At the r2SCAN+rVV10 level, a-IGTO (Sn:Ga:In = 49:40:11) (remark: a learned potential made the glass; this method failed its lab check; its conductivities tend to be low) shows a thermal conductivity at 600 K from Allen-Feldman theory of 0.955 W/mK.

At the r2SCAN+rVV10 level, amorphous indium tin silicon oxide (In0.49Sn0.37Si0.14O1.755) (remark: a learned potential made the glass; this method failed its lab check; its conductivities tend to be low) shows a thermal conductivity at 600 K from Allen-Feldman theory of 0.804 W/mK.

At the r2SCAN+rVV10 level, a-Ge3PSe6 (remark: a learned potential made the glass; this method failed its lab check; its conductivities tend to be low) shows a thermal conductivity at 100 K from Allen-Feldman theory of 0.137 W/mK, a thermal conductivity at 150 K from Allen-Feldman theory of 0.147 W/mK, a thermal conductivity at 200 K from Allen-Feldman theory of 0.152 W/mK, a thermal conductivity at 250 K from Allen-Feldman theory of 0.154 W/mK, a thermal conductivity at 400 K from Allen-Feldman theory of 0.157 W/mK and a thermal conductivity at 500 K from Allen-Feldman theory of 0.158 W/mK.

According to r2SCAN+rVV10, amorphous zirconium hafnium lanthanum titanium oxide (Zr0.28Hf0.27La0.23Ti0.22O1.885) (remark: a learned potential made the glass; this method failed its lab check; its conductivities tend to be low) has a thermal conductivity at 100 K from Allen-Feldman theory of 0.415 W/mK, a thermal conductivity at 150 K from Allen-Feldman theory of 0.582 W/mK, a thermal conductivity at 200 K from Allen-Feldman theory of 0.707 W/mK, a thermal conductivity at 250 K from Allen-Feldman theory of 0.795 W/mK, a thermal conductivity at 400 K from Allen-Feldman theory of 0.936 W/mK and a thermal conductivity at 500 K from Allen-Feldman theory of 0.979 W/mK.

According to r2SCAN+rVV10, amorphous Sb30Ga23Te47 (remark: a learned potential made the glass; this method failed its lab check; its conductivities tend to be low) has a thermal conductivity at 600 K from Allen-Feldman theory of 0.150 W/mK.

At the r2SCAN+rVV10 level, a-Ge-Te-Se (32 at.% Te and 24 at.% Se, balance Ge) (remark: a learned potential made the glass; this method failed its lab check; its conductivities tend to be low) shows a thermal conductivity at 600 K from Allen-Feldman theory of 0.173 W/mK.

According to r2SCAN+rVV10, a-Se-Ge-Te (24 at.% Ge and 11 at.% Te, balance Se) (remark: a learned potential made the glass; this method failed its lab check; its conductivities tend to be low) has a thermal conductivity at 100 K from Allen-Feldman theory of 0.115 W/mK, a thermal conductivity at 150 K from Allen-Feldman theory of 0.122 W/mK, a thermal conductivity at 200 K from Allen-Feldman theory of 0.125 W/mK, a thermal conductivity at 250 K from Allen-Feldman theory of 0.127 W/mK, a thermal conductivity at 400 K from Allen-Feldman theory of 0.129 W/mK and a thermal conductivity at 500 K from Allen-Feldman theory of 0.129 W/mK.

At the r2SCAN+rVV10 level, a-Si-Ba-O (cation ratio Si:Ba = 90:10) (remark: a learned potential made the glass; this method failed its lab check; its conductivities tend to be low) shows a thermal conductivity at 600 K from Allen-Feldman theory of 1.03 W/mK.